Computed values

## Rb2Ag2F7 in No. 2
r²SCAN results
formation energy per atom: -1.91 eV/atom

## ScTi2Ni4Ge4 in No. 71
r²SCAN results
formation energy per atom: -0.67 eV/atom

## MgHfPt6 in No. 123
r²SCAN results
formation energy per atom: -0.92 eV/atom

## YZnAl in No. 12
r²SCAN results
formation energy per atom: -0.52 eV/atom

## CsAuAl2Br8 in R-3
r2SCAN+rVV10 results
formation energy per atom: -1.20 eV/atom

## NaAuF5 in No. 2
r²SCAN results
formation energy per atom: -1.73 eV/atom

## Ba2MnAlS5 in No. 36
r2SCAN+rVV10 results
formation energy per atom: -1.70 eV/atom

## La2Pt4Ga3Ge in No. 115
r²SCAN results
formation energy per atom: -1.07 eV/atom